Simulation summary

Compound  Space group  System  Functional  Remark  Result
α-SnO  #129  Rh substituting for Sn (Rh$_{\mathrm{Sn}}$), under the most favourable growth conditions for the dopant, Δμ_Rh = -1.33 eV and Δμ_Sn = 0 eV relative to the elemental phases  r2SCAN+rVV10 with HSE06 band edges  an unsure finite-size correction; not checked against measurements  formation energy in the 0 charge state with the Fermi level at the valence band maximum 4.20 eV; formation energy in the -1 charge state with the Fermi level at the valence band maximum 4.39 eV; defect formation energy with E$_F$ halfway between the VBM and CBM 4.20 eV
molecularly adsorbed H(acac) on Pt(111)  -  Hacac: acetylacetone (enol)  detailed balance with unit sticking on rev-vdW-DF2  this method missed its lab check on binding energies  log₁₀ of the desorption rate coefficient in s⁻¹ at 200 °C 6.7; log₁₀ of the desorption rate coefficient in s⁻¹ at 300 °C 8.9; log₁₀ of the desorption rate coefficient in s⁻¹ at 400 °C 10.4
clean amorphous InGaZnO$_4$  -  surface Zn atom (bonded to 3 O, and to F of the adsorbate; 1.7 Å below the adsorbate-free surface's top heavy atom) beside reacted CF2 (split into CF (on Ga and O) and F (on Ga and Zn)), surface concentration Γ = 0.86 nm⁻²  r2SCAN on r2SCAN+rVV10 geometries  one small patch, and a learned potential made the glass; other products may be lower  net Bader charge of the zinc atom in the ground state 1.34 e; Zn Bader charge (core-hole state, incl. hole charge) 1.94 e
amorphous HfO$_2$ with 6.7×10¹⁴ OH/cm²  -  diethyl disulfide adsorbed, 1.19 nm² supercell  transition-state theory on ωB97M-V//r2SCAN+rVV10  not checked against measurements; one patch of a glass that a learned potential made  activation energy for molecular desorption from the Arrhenius equation at 250 °C 1.22 eV; log10 of the rate coefficient for molecular desorption in s⁻¹ at 150 °C 2.7; log10 of the rate coefficient for molecular desorption in s⁻¹ at 250 °C 5.5; log10 of the rate coefficient for molecular desorption in s⁻¹ at 350 °C 7.4; log10 of the rate coefficient for molecular desorption in s⁻¹ at 450 °C 8.7
Ti(HCl)(NH2)Cp adsorbed on N/Ti-terminated TiN(100)  -  -  optB88-vdW//rev-vdW-DF2  the same calculation in rev-vdW-DF2 missed its lab check; some starts fell apart, so it may be short-lived  E$_{form}$ (ref. Ti(s), CH$_4$(g), HCl(g), NH$_3$(g), H$_2$(g)) 4.36 eV
amorphous In-Ga oxide (In:Ga = 2:1)  -  O atom (bonded to 3 In and 1 Ga; 2.48 Å from the defect) at interstitial H (charge -1; as a hydroxyl; nearest metals In at 2.5 Å, Ga at 2.5 Å, In at 2.6 Å, In at 2.6 Å and In at 2.9 Å)  DFT-r2SCAN  not checked against measurements; a learned potential made the glass; it may ionize in a larger cell; metals trap two of the electrons, and in HSE06 such forms are almost never as stable as charge +1; includes a lasting rearrangement of the glass; without the cell's charged background, about 0.2 eV higher per unit of positive charge; with the core hole its sign may differ  O 1s binding energy shift without final-state effects, relative to the O average in the defect-free film 0.06 eV; initial-state contribution to the O 1s binding energy shift, referenced to the same atom with no defect present -0.20 eV
gas-phase dissociation NbCl5(AsH3)⁺ (in loosely held pieces) → NbCl5 + AsH3⁺  -  -  ωB97M-V//ωB97X-D3(BJ)  not checked against measurements; DFT may falsely share the charge between the ion's pieces  fragmentation energy at 0 K 0.96 eV
a-GaZnO (Ga:Zn = 1:5)  -  O atom (neighbours Zn at 1.91 Å (which has 4 O), Zn at 1.92 Å (5 O), Zn at 1.96 Å (4 O), Zn at 2.22 Å (5 O); 2.51 Å from the defect) at interstitial H (charge 0; as H on metal; nearest metals Zn at 1.8 Å, Zn at 1.8 Å, Zn at 2.7 Å, Zn at 2.9 Å and Zn at 2.9 Å)  LAK on r2SCAN geometries  a learned potential made the glass; this form is never the stable one in HSE06  one-third of the trace of the ¹⁷O hyperfine tensor -19.6 MHz; oxygen-17 principal hyperfine parameter A of smallest magnitude -4.7 MHz; principal ¹⁷O hyperfine coupling constant of intermediate magnitude -5.0 MHz; ¹⁷O HFC tensor principal value of greatest magnitude -49.2 MHz
a-InGaO (In:Ga = 1:5)  -  In atom (neighbours O at 2.06, 2.11, 2.15, 2.17 and 2.29 Å; nearest metal Ga at 3.15 Å; 2.58 Å from the defect) at an O vacancy (charge +1; the missing O was bonded to 1 In and 2 Ga; nearest metals Ga at 1.5 Å, Ga at 2.5 Å, In at 2.6 Å, In at 3.4 Å and Ga at 3.6 Å)  DFT-r2SCAN  not checked against measurements; a learned potential made the glass; this method's Ga and In couplings were 30 to 70% too small in two measured radicals; the isotropic part lacks core polarization; this form is never the stable one in HSE06  isotropic hyperfine interaction with the indium-115 nucleus 145 MHz; principal value of A(¹¹⁵In) with the smallest magnitude 140 MHz; principal hyperfine parameter A$_{ii}$ of ¹¹⁵In (second largest in magnitude) 141 MHz; ¹¹⁵In hyperfine coupling tensor principal component (largest in magnitude) 154 MHz
GeH$_4$ adsorbed on β-Si$_3$N$_4$(0001) carrying 6.0 F atoms and 6.0 NH groups per square nanometre  -  adsorbed as the whole molecule, 0.67 per square nanometre  r2SCAN+rVV10  -  q$_{ads}$ (Bader, net) 0.03 e; VL shift upon adsorption -0.09 eV
Al(C2H5)Cl2 adsorbed on Al/Ir-terminated IrAl(110)  -  -  rev-vdW-DF2  -  longest Al-Cl bond length in the adsorbate 2.34 angstrom
β-Ga$_2$O$_3$  #12  Cu substituting for Ga (Cu$_{\mathrm{Ga}}$), charge 0, spin 1, on the Ga site with 6 O at a mean 2.00 Å, about Cs symmetry, nucleus: O with 3 Ga at 1.87 to 2.08 Å and 1 Cu at 1.98 Å, 1.98 Å from the atom with the most spin  r2SCAN on HSE06 geometries  the sign means little, as η is near 1  oxygen-17 quadrupole coupling constant (QCC) 2.10 MHz
amorphous In-Ga-Zn oxide (In:Ga:Zn = 2:1:1)  -  O atom (neighbours In at 2.06 Å (which has 5 O), In at 2.13 Å (4 O), In at 2.25 Å (6 O), In at 2.38 Å (5 O); 2.56 Å from the defect) at interstitial H (charge -1; as H on metal; nearest metals In at 1.9 Å, In at 2.0 Å, Ga at 3.2 Å, Ga at 3.3 Å and In at 3.3 Å)  HSE06 ΔSCF on r2SCAN geometries  not checked against measurements; a learned potential made the glass; usually not the lowest form at this charge; without the cell's charged background, about 0.2 eV higher per unit of positive charge  E$_B$(O 1s) − ⟨E$_B$(O 1s, defect-free film)⟩ -0.07 eV
third saddle point along the reaction coordinate for Si–Ge cleavage by HF$_2$⁻ in water (SiGe modeled as a SiH(GeH$_3$)$_2$-GeH$_3$ cluster)  -  3 further explicit waters, etchant at 1 mol/L, associative path; at this point: Si-F forms and H transfer  B3LYP-D4/C-PCM  -  distance between the central Si and the leaving Ge 4.349 angstrom; imaginary frequency magnitude 111 1/cm; length of the forming Si–F bond 2.365 angstrom; angle between the incoming and leaving groups at the reaction center 93 degrees
α-GeTe  -  Si substituting for Te (Si$_{\mathrm{Te}}$)  r2SCAN+rVV10  -  Bader charge of the Si atom in charge state -2 -0.23 e
amorphous SiO$_2$ with 4.1×10¹⁴ OH/cm²  -  reaction O-H* + Hf(OtBu)4 → O-Hf(OtBu)3* + tBuOH (Hf(OtBu)4 = tetrakis(tert-butoxo)hafnium) at a full inhibitor layer of (dimethylamino)trimethylsilane (bound by SiMe3(NMe2) + H* → SiC3H9* + C2H7N; 2.8 per nm²), 1.45 nm² supercell  rev-vdW-DF2//r2SCAN+rVV10  not checked against measurements; one patch of a glass that a learned potential made; the slab has a lower form  overall energy change of reaction from isolated reactants to isolated products 1.24 eV